| formula | symmetry | case | method | result |
|---|---|---|---|---|
| Ir2SrB2 | Fddd | +1.5% (001) biaxial strain | DFT (r2SCAN) | longest distance from B to its first shell of neighbours 2.172 Å; strain normal to the (001) plane -1.542 % |
| CrB-type manganese monoboride | - | +1% (001) biaxial strain | DFT (PBEsol) | longest distance from B to its first shell of neighbours 1.798 Å; strain normal to the (001) plane -0.695 % |
| CrB-type vanadium monoboride | - | uniaxial [100] strain of -0.75% | DFT (r2SCAN) | longest distance from B to its first shell of neighbours 1.790 Å; mean transverse strain 0.145 % |
| C4H16B5NO11 | P1 | -0.75% (001) biaxial strain | HSE06+D3 | longest distance from B to its first shell of neighbours 1.476 Å |